When I41/amd TiO<sub>2</sub> (anatase) as a freestanding (101) slab 6 cation layers thick (p(2×1), clean surfaces, 1 Y on Ti sites plus 1 H interstitial per 39 Å², dopants in the top cation layer) is calculated with one-shot HSE06 on r2SCAN+rVV10 orbitals and geometries (remark: the same calculation in r2SCAN+rVV10 missed its lab check), the segregation energy from the film's middle (negative if favorable) is -0.712 eV per Y. We ran r2SCAN+rVV10 on a vacuum-separated ZrO<sub>2</sub> (100) slab containing 6 cation planes and constructed from the non-centrosymmetric orthorhombic structure (space group Pca2_1) (polar axis along c, 1×2 cell, no passivation, 1 Zr replaced by Y with 1 interstitial H per 51 Å² cell, dopants in the second cation layer from the surface) (remark: this method missed its lab check; the doped film is only metastable; includes a move of the H to the surface; the doped film is only metastable with the dopants in the middle) and found that its segregation energy from the film's middle (negative if favorable) is -1.044 eV per Y. When a vacuum-separated Hf<sub>0.5</sub>Zr<sub>0.5</sub>O<sub>2</sub> (001) slab containing 6 cation planes and constructed from the non-centrosymmetric orthorhombic structure (space group Pca2_1) (polar axis c, Hf and Zr in alternate planes, 1×2 cell, with 2 × (OH⁻ added on the positive face and H⁺ added on the negative face), doped with 1 Y for Hf and 1 interstitial H per 53 Å² cell, dopants in the outermost cation layer at the polarization's negative face) is calculated with LDA on r2SCAN+rVV10 geometries (remark: the same calculation in r2SCAN+rVV10 missed its lab check), the segregation energy from the film's middle (negative if favorable) is -1.495 eV per Y. When a vacuum-separated HfO<sub>2</sub> (010) slab containing 6 cation planes and constructed from the non-centrosymmetric orthorhombic structure (space group Pca2_1) (polar axis c, 2×1 cell, bare, doped with 2 Y for Hf and 1 O vacancy per 53 Å² cell, dopants in the second cation layer at the face with the higher vacuum level before doping) is calculated with r2SCAN+rVV10 (remark: this method missed its lab check; includes the doped film's leaving its phase with the dopants in the middle), the segregation energy from the film's middle (negative if favorable) is 0.261 eV per Y.